Simulation summary

At the HSE06 level, the CrCuBaTe$_3$ (010) surface [P2$_1$/m] (6.3 Å slab) (remark: doubtful: the k-points may have missed a band edge, or a crossing of bands) shows a computed VBM–CBM gap of 0.26 eV.
At the MACE-MPA-0 (machine-learned potential) level, Cu substituting for Ag in Co4AgAl5 [P4/mmm] (1 in 4) shows an energy of substitution of -0.13 eV.
According to PBEsol, Hf4CoBi2 [I4/mcm] has an atomic volume of 21.7 Å³/atom.
At the r2SCAN level, Ru$_2$ScGe$_2$ [I4/mmm] shows a unit-cell parameter a of 4.194 angstrom and a c of 9.566 angstrom.